We ran transition-state theory on HSE06-D3(BJ)//r2SCAN+rVV10 on the reaction [C2H3O2]* + CoCp2 → C5H5* + [C2H3O2]Co(C5H5) (CoCp2 = bis(cyclopentadienyl)cobalt) at a full inhibitor layer of acetic acid (bound by AcOH + OH* → C2H3O2* + H2O; 3.4 per nm²), less one molecule per cell, on a-SiO2 with a surface OH coverage of 4.1 per nm² (1.45 nm² cell, gas at 10 Pa) (remark: not checked against measurements; a higher saddle may lie on the way; from a constrained structure, not a true saddle; one patch of a glass that a learned potential made; the slab has a lower form; with estimated vibrations) and found that its common logarithm of the forward reaction rate coefficient (per second, from the adsorbed state) at 250 °C is -11.2.
We ran HSE06 on Mo_Ge in tetragonal GeO2 (remark: a charge may not be stable) and found that its lowest stable charge state q is -1 e.
We ran non-spin-polarized r2SCAN+rVV10//rev-vdW-DF2 in VASP on the SiClF* → SiF* + Cl* reaction on IrSi(011) (remark: the same calculation in rev-vdW-DF2 missed its lab check; these minima needn't be the lowest) and found that its forward barrier height from the neighboring reactant-side minimum to the saddle point is 0.445 eV and its reverse activation barrier from the local minimum immediately after the transition state is 0.469 eV.
We ran r2SCAN+rVV10 on Ni on Mo's site in free-standing monolayer 2H-MoS2 and found that its favored charge state with the Fermi energy at the gap centre is 0.00 e.